## Zr8Co2IrPt [P422], 1/1 SL
r2SCAN meta-GGA results
near-Fermi-level density of states (DOS, window half-width ≈ 0.4 eV): 1.145 states/eV per atom

## Hf2TeSe [Pmc21]
optB86b-vdW results
near-Fermi-level density of states (DOS, window half-width ≈ 0.4 eV): 0.365 states/eV per atom

## YNi2Sb [P63/mmc]
MS-PBEl results
near-Fermi-level density of states (DOS, window half-width ≈ 0.4 eV): 0.622 states/eV per atom

## Mo2AsP [Pmm2], 2/2 SL
r2SCAN meta-GGA results
near-Fermi-level density of states (DOS, window half-width ≈ 0.4 eV): 0.426 states/eV per atom

## Mg4Ru2CuAg [P4/mmm], 3/3 SL
rMS-RPBEl results
near-Fermi-level density of states (DOS, window half-width ≈ 0.4 eV): 0.481 states/eV per atom

## La2PdPtGe4 [C2/m], 2 + 2 superlattice
r2SCAN meta-GGA results
near-Fermi-level density of states (DOS, window half-width ≈ 0.4 eV): 0.365 states/eV per atom

## LuScMn2Ru2Si4 [C222]
HSE06 hybrid DFT results
near-Fermi-level density of states (DOS, window half-width ≈ 0.4 eV): 0.276 states/eV per atom
spin polarisation in the vicinity of the Fermi level: 8.79 %
maximum local spin moment: 3.518 μB

## AgAu [Pm-3m], 1/1 SL
HSE06 hybrid DFT results
near-Fermi-level density of states (DOS, window half-width ≈ 0.4 eV): 0.234 states/eV per atom

## Mg2CoRhGa3 [Cm], 1/1 SL
r2SCAN meta-GGA results
near-Fermi-level density of states (DOS, window half-width ≈ 0.4 eV): 0.445 states/eV per atom

## NiIrGe2 [P21/c], 2 + 2 superlattice
DFT (PBEsol) results
near-Fermi-level density of states (DOS, window half-width ≈ 0.4 eV): 0.332 states/eV per atom

## BaAg2 [P6/mmm]
PBEsol+D3(BJ) results
near-Fermi-level density of states (DOS, window half-width ≈ 0.4 eV): 0.432 states/eV per atom

## TaW2 [Fd-3m]
MS-PBEl results
near-Fermi-level density of states (DOS, window half-width ≈ 0.4 eV): 0.888 states/eV per atom

## TaNbGa [I4mm]
OFR2 results
near-Fermi-level density of states (DOS, window half-width ≈ 0.4 eV): 0.815 states/eV per atom

## Hf4WRu [P4/mmm]
DFT (PBEsol) results
near-Fermi-level density of states (DOS, window half-width ≈ 0.4 eV): 1.232 states/eV per atom

## Mg2TiVIr2Zn2 [Pmn21], 2/2 SL
SG4 results
near-Fermi-level density of states (DOS, window half-width ≈ 0.4 eV): 0.607 states/eV per atom

## W2RhCo [P4/mmm]
r²SCAN+rVV10 results
near-Fermi-level density of states (DOS, window half-width ≈ 0.4 eV): 0.623 states/eV per atom